Compound	System	Functional	Remark	Result
amorphous SiO$_{2}$ with 4.1 OH/nm²	reaction O-H* + MoO2Cl2 → O-MoO2Cl* + HCl at a full inhibitor layer of (dimethylamino)trimethylsilane (bound by SiMe3(NMe2) + H* → SiC3H9* + C2H7N; 2.8 per nm²), less one molecule per cell,, in-plane cell area 1.45 nm², pressure of the gas 10 Pa	transition-state theory on HSE06-D3(BJ)//r2SCAN+rVV10	not checked against measurements; one patch of a glass that a learned potential made; the slab has a lower form; with estimated vibrations	log10 of the net rate per site in s⁻¹, ignoring competing reactions (250 °C) -2.1; log10 of the net rate per site in s⁻¹, ignoring competing reactions (400 °C) -1.7; log10 of the net rate per site in s⁻¹, ignoring competing reactions (550 °C) -1.4
Mo (110), bare	reaction MoO2Cl2 → MoO2Cl* + Cl* at a full inhibitor layer of pyrrole (bound by pyrrole → C4H4N* + ½ H2; 4.6 per nm²), less one molecule per cell,, in-plane cell area 1.54 nm², pressure of the gas 10 Pa	transition-state theory on r2SCAN+rVV10	not checked against measurements; from a constrained structure, not a true saddle; the inhibitors move aside, over an unknown barrier; the product can fall back, so it assumes a further step that takes 1 s; with estimated vibrations	log10 of the net rate per site in s⁻¹, ignoring competing reactions (250 °C) -19.8; log10 of the net rate per site in s⁻¹, ignoring competing reactions (400 °C) -15.4; log10 of the net rate per site in s⁻¹, ignoring competing reactions (550 °C) -12.6
non-crystalline Si$_{3}$N$_{4}$ with 4.3 surface NH$_{2}$ and 4.3 surface NH per square nanometer	reaction N-H* + CoCp(CO)2 → N-Co(CO)2* + CpH (CoCp(CO)2 = dicarbonyl(cyclopentadienyl)cobalt), in-plane cell area 1.16 nm², pressure of the gas 10 Pa	transition-state theory on optB88-vdW//r2SCAN+rVV10	r2SCAN+rVV10 missed its lab check on sticking probabilities; its edge-sharing tetrahedra may be unusually reactive; one patch of a glass that a learned potential made; the slab has a lower form; with estimated vibrations	log10 of the net rate per site in s⁻¹, ignoring competing reactions (150 °C) -12.2; log10 of the net rate per site in s⁻¹, ignoring competing reactions (250 °C) -10.3; log10 of the net rate per site in s⁻¹, ignoring competing reactions (350 °C) -9.1; log10 of the net rate per site in s⁻¹, ignoring competing reactions (450 °C) -8.1
amorphous HfO2 with 6.7 OH per nm²	reaction WF6 → WF5* + F*, 1.19 nm² cell, gas at 10 Pa	transition-state theory on ωB97M-V//r2SCAN+rVV10	r2SCAN+rVV10 missed its lab check on sticking probabilities; a higher saddle may lie on the way; includes a rearrangement of the surface; one patch of a glass that a learned potential made; other bonds change too; the product can fall back, so it assumes a further step that takes 1 s	log10 of the net rate per site in s⁻¹, ignoring competing reactions (150 °C) -5.1; log10 of the net rate per site in s⁻¹, ignoring competing reactions (250 °C) -4.0; log10 of the net rate per site in s⁻¹, ignoring competing reactions (350 °C) -3.2; log10 of the net rate per site in s⁻¹, ignoring competing reactions (450 °C) -2.7
Ru (0001), bare	reaction C2F3O2* → C2F3O* + O* at a full inhibitor layer of CF3COOH (bound by CF3COOH → C2O2F3* + ½ H2; 6.3 per nm²), slab cell with a surface area of 1.57 nm²	transition-state theory on rev-vdW-DF2//r2SCAN+rVV10	r2SCAN+rVV10 missed its lab check on layers' densities and losses; faster ways of decomposing weren't searched; the loss may only thin the layer; the product can fall back, so it assumes a further step that takes 1 s; the products may lie far above their lowest places	log10 of the net rate per site in s⁻¹, ignoring competing reactions (150 °C) -10.4; log10 of the net rate per site in s⁻¹, ignoring competing reactions (250 °C) -8.4; log10 of the net rate per site in s⁻¹, ignoring competing reactions (350 °C) -7.0; log10 of the net rate per site in s⁻¹, ignoring competing reactions (450 °C) -6.1
bare W(110)	reaction HfCp(NMe2)3 → Hf(C5H5)(NMe2)2* + NMe2* (HfCp(NMe2)3 = (cyclopentadienyl)tris(dimethylamido)hafnium) at a full inhibitor layer of methanethiol (bound by MeSH → CH3S* + ½ H2; 8.1 per nm²), 1.48 nm² cell, gas at 10 Pa	transition-state theory on optB88-vdW//r2SCAN+rVV10	not checked against measurements; a surface atom is drawn up, over an unknown barrier; from a constrained structure, not a true saddle; the final products' energy is unknown; with estimated vibrations	log10 of the net rate per site in s⁻¹, ignoring competing reactions (150 °C) -65.6; log10 of the net rate per site in s⁻¹, ignoring competing reactions (250 °C) -54.4; log10 of the net rate per site in s⁻¹, ignoring competing reactions (350 °C) -46.8
amorphous Al$_{2}$O$_{3}$ with 7.2 OH/nm²	reaction O-H* + GaMe3 → O-GaMe2* + CH4 (GaMe3 = trimethylgallium) at a full inhibitor layer of aniline (bound by aniline + OH* → C6H6N* + H2O; 4.5 per nm²), less one molecule per cell,, in-plane cell area 1.11 nm², pressure of the gas 10 Pa	transition-state theory on optB88-vdW//r2SCAN+rVV10	not checked against measurements; a higher saddle may lie on the way; one patch of a glass that a learned potential made; the slab has a lower form; with estimated vibrations	log10 of the net rate per site in s⁻¹, ignoring competing reactions (150 °C) -7.3; log10 of the net rate per site in s⁻¹, ignoring competing reactions (250 °C) -6.5; log10 of the net rate per site in s⁻¹, ignoring competing reactions (350 °C) -6.0
bare TiN(100) slab	reaction Mo(NtBu)2(NMe2)2 → Mo(NtBu)2(NMe2)* + NMe2* (Mo(NtBu)2(NMe2)2 = bis(tert-butylimido)bis(dimethylamido)molybdenum) at a full inhibitor layer of butanethiol (bound by BuSH → C4H9S* + ½ H2; 5.6 per nm²), less one molecule per cell,, in-plane cell area 1.78 nm², pressure of the gas 10 Pa	transition-state theory on r2SCAN+rVV10	not checked against measurements; a surface atom is drawn up, over an unknown barrier; from a constrained structure, not a true saddle; its electronic state is in doubt; the final products' energy is unknown; the reference layer relaxed to a lower form; with estimated vibrations	log10 of the net rate per site in s⁻¹, ignoring competing reactions (150 °C) -63.3; log10 of the net rate per site in s⁻¹, ignoring competing reactions (250 °C) -52.6; log10 of the net rate per site in s⁻¹, ignoring competing reactions (350 °C) -45.3